crystal & case & functional & fractional contribution to the mode's kinetic energy from the 2nd largest contributor of 3 arsenic atoms 2.46 Å from the defect's silicon & mode kinetic energy fraction on As at 2.46 Å from the defect Si atom (3rd highest value among 3 such neighbors) & angle between ⟨111⟩ and the displacement of the defect Si atom [deg] \\
\hline
gallium(III) arsenide & $\mathrm{C_{As}}$-$\mathrm{Si_{Ga}}$ pair, charge 0, C3v symmetry, local vibrational mode: the 4th highest of 4 & r2SCAN & 0.04 & 0.03 & 2 \\